Simulation summary

Crystal	Symmetry	Case	Theory	Remark	Result
CaCdAsH	P63mc	+1% uniaxial strain along [11-20]	r2SCAN	-	E_strained − E_unstrained 0.521 meV per atom; applied uniaxial stress (σ > 0 for tension) 0.826 GPa
Lu₂BiAsO₈	C2	(001)-plane biaxial strain: +1.2%	r2SCAN	doubtful: the cells may differ in a second way, such as a distortion that only some of them made, so their differences needn't come from the stated change	E_strained − E_unstrained 1.066 meV per atom; average in-plane stress (σ_xx + σ_yy)/2 (tensile > 0) 1.466 GPa
TlPF₆	R3̄m	(0001)-plane biaxial strain: +1.6%	optB88-vdW	-	E_strained − E_unstrained 1.427 meV per atom; average in-plane stress (σ_xx + σ_yy)/2 (tensile > 0) 1.034 GPa
TiGeO₄	I4̄m2	(110)-plane biaxial strain: -1.2%	optB88-vdW	-	E_strained − E_unstrained 2.460 meV per atom; average in-plane stress (σ_xx + σ_yy)/2 (tensile > 0) -2.930 GPa
TaAu	P4/nmm	-2.4% uniaxial deformation along [100]	PBEsol	doubtful	E_strained − E_unstrained 7.126 meV per atom
Zn₂Hg₄Se₅Te	P3m1	(101̄0)-plane biaxial strain: +2%	Stillinger-Weber (force field)	-	E_strained − E_unstrained 5.506 meV per atom; average in-plane stress (σ_xx + σ_yy)/2 (tensile > 0) 1.616 GPa
Mg₂ScPd₃	P4/mmm	+3% uniaxial deformation along [110]	HSE06	doubtful	E_strained − E_unstrained 7.628 meV per atom
SnWMoS₆	Cm	+1% uniaxial deformation along [010]	MACE-MPA-0+D3(BJ) (machine-learned potential)	-	E_strained − E_unstrained 1.097 meV per atom; applied uniaxial stress (σ > 0 for tension) 1.797 GPa
InGaTe₃	Cmc2₁	+1.5% uniaxial deformation along [100]	rVV10	-	E_strained − E_unstrained 0.939 meV per atom; applied uniaxial stress (σ > 0 for tension) 0.601 GPa
bismuthinite (Bi₂S₃)	-	-0.8% uniaxial deformation along [001]	r2SCAN+D3(BJ)	-	E_strained − E_unstrained 0.280 meV per atom; applied uniaxial stress (σ > 0 for tension) -0.459 GPa
ordered Cd₂Sn₀.₅Ge₀.₅O₄	C2/m	(010)-plane biaxial strain: +1%	r2SCAN	-	E_strained − E_unstrained 1.704 meV per atom; average in-plane stress (σ_xx + σ_yy)/2 (tensile > 0) 2.056 GPa
B₇P₂As₃Sb₂	R3m	+3.6% equibiaxial strain in (112̄0), other strain components zero	GFN1-xTB (tight binding)	-	E_strained − E_unstrained 38.18 meV per atom; average in-plane stress (σ_xx + σ_yy)/2 (tensile > 0) 11.38 GPa
CsSiS₃	P1̄	+0.75% uniaxial deformation along [100]	optB88-vdW	-	E_strained − E_unstrained 0.346 meV per atom; applied uniaxial stress (σ > 0 for tension) 0.539 GPa
Ga2SeS	R3m	+1% uniaxial strain along [1-100]	LDA	-	E_strained − E_unstrained 0.690 meV per atom; applied uniaxial stress (σ > 0 for tension) 1.030 GPa
Al4P3As	P-4m2	+0.8% uniaxial strain along [100]	PBEsol	-	E_strained − E_unstrained 0.475 meV per atom; applied uniaxial stress (σ > 0 for tension) 0.926 GPa
α-AgGaO₂	-	+1.5% uniaxial deformation along [11̄00]	PET-OMAD-S+D3(BJ) (machine-learned potential)	-	E_strained − E_unstrained 1.608 meV per atom; applied uniaxial stress (σ > 0 for tension) 2.965 GPa